Calculated properties

compound  space group  case  theory  near-Fermi-level density of states (DOS, window half-width ≈ 0.2 eV) [states/eV per atom]
TiVSi4  P2/c, no. 13  (001)-oriented surface, 8.1 Å thick layer  DFT-PBEsol  0.649
α-AgF2  Pbca  sheet, 2 layers  r²SCAN+D3(BJ)  0.516
ZrTiCS  R3m, no. 160  (11-20)-oriented surface, 5.0 Å thick layer  RPBE  0.545
NiAl4  R-3m, no. 166  -  DFT-PBE  0.387
GaAl2N2As  I-4m2  (100) surface, 6.8 Å film  DFT (r2SCAN)  0.089
niobium diselenide  P63/mmc, no. 194  2D form, 2L  DFT (LDA)  0.907
AgPt3Au2  C2, no. 5  -  rev-vdW-DF2  0.739
RuIr  P-6m2  (11-20) surface, 5.4 Å film  DFT-PBE  1.562